{"compound": "Ag3Au5In", "space_group": "C2/m", "method": "r2SCAN", "modulus of rigidity (G) [GPa]": 23, "E-modulus [GPa]": 66}
{"compound": "KAs3O6", "space_group": "I-4", "method": "HSE06", "cell volume per atom [A^3/atom]": 23.1}
{"compound": "NaBiTeS", "space_group": "F-43m", "system": "start: r²SCAN", "method": "GW (G0W0@r2SCAN)", "calculated E_gap [eV]": 2.12}
{"compound": "MgAl2O4 spinel", "space_group": "Fd-3m", "system": "(311) surface", "method": "r2SCAN", "remark": "may be polar", "specific surface energy [J m⁻²]": 2.04, "measured": "MgAl2O4 (spinel, Fd-3m): mean surface energy 1.8 J/m² (surface enthalpy, average over faces, derived indirectly, oxide melt solution calorimetry)"}
{"compound": "SnGe2Si", "space_group": "I-42d", "method": "PBEsol", "K0 [GPa]": 66}
{"compound": "Co2OsGe4Te2", "space_group": "P21/c", "method": "r2SCAN", "calculated E_gap [eV]": 0.48}
{"compound": "KYTh2O6", "space_group": "P-3m1", "method": "r2SCAN", "formation enthalpy [eV/atom]": -3.60}
{"compound": "Hf5Sb3", "space_group": "P63/mcm", "system": "(10-12) slab", "method": "r2SCAN", "specific surface energy [J m⁻²]": 1.10}
{"compound": "Tm3Ni6Zn2", "space_group": "Im-3m", "system": "C interstitial (C_i)", "method": "r2SCAN", "remark": "4f moments left out", "binding energy of an extra carbon atom to the host lattice [eV]": 0.83, "excess volume of the cell with one added C atom over the pristine cell [Å^3]": -4.3, "change in total magnetization of the cell upon insertion of one C atom [μ_B]": 0.00}
{"compound": "Ho5Tm3Ir2Ga2", "space_group": "F-43m", "method": "r2SCAN", "K0 [GPa]": 73}
{"compound": "(CH4)(S8)2", "space_group": "P-4", "method": "r2SCAN+rVV10", "modulus of rigidity (G) [GPa]": 6, "E-modulus [GPa]": 14}
{"compound": "Zr2B3Bi", "space_group": "P-6m2", "system": "NM calculation", "method": "r2SCAN+rVV10", "cell volume per atom [A^3/atom]": 14.8}
{"compound": "KNb2N3", "space_group": "R-3m", "method": "r2SCAN", "cell volume per atom [A^3/atom]": 12.5}
{"compound": "Rh3SbTe2", "space_group": "Cmcm", "system": "(100) surface", "method": "RPBE", "RPBE ΔE_ads(*H) [eV]": -0.07}
{"compound": "Fe2GaB2", "space_group": "Cmmm", "method": "r2SCAN", "cell volume per atom [A^3/atom]": 9.1}
{"compound": "CeHf2O6", "space_group": "Pbcn", "method": "PBE0", "cell volume per atom [A^3/atom]": 12.7}
{"compound": "La16CuNi7O32", "space_group": "P-1", "method": "r2SCAN+U", "modulus of rigidity (G) [GPa]": 69, "E-modulus [GPa]": 178}
{"compound": "HgMoTe2", "space_group": "P63/mmc", "method": "HSE06", "calculated E_gap [eV]": 1.45}
{"compound": "Lu2Sc3O7", "space_group": "Cm", "method": "r2SCAN", "magnetization M [Bohr magnetons per atom]": 0.00}
{"compound": "NaCa2BO4", "space_group": "Pmmn", "method": "a learned potential, on a structure that the potential relaxed and DFT didn't", "volume after relaxation with a machine-learning interatomic potential instead of DFT [A^3/atom]": 12.60, "ΔEf with both energy and relaxation from an ML potential instead of DFT [eV/atom]": -2.887, "MLP-predicted formation energy with respect to competing phases for a structure relaxed by the MLP only, without DFT [meV/atom]": 94}
{"compound": "VO(PO4)", "space_group": "P4/n", "method": "r2SCAN", "crystallographic density Dx [g/cc]": 3.37, "energy relative to the most stable decomposition products [meV/atom]": -73, "atomization energy per atom [eV/atom]": 5.61}
{"compound": "Mg3ZnO4", "space_group": "Cmmm", "method": "r2SCAN", "cell volume per atom [A^3/atom]": 9.4}
{"compound": "TiVO3", "space_group": "R-3", "method": "r2SCAN+U", "formation enthalpy [eV/atom]": -2.90}
{"compound": "Ac2Si2S7", "space_group": "P41212", "method": "HSE06", "calculated smallest direct band-gap energy Eg,dir [eV]": 2.86, "calculated band gap with SOC [eV]": 2.85, "crystallographic density Dx [g/cc]": 4.19, "energy relative to the most stable decomposition products [meV/atom]": 129}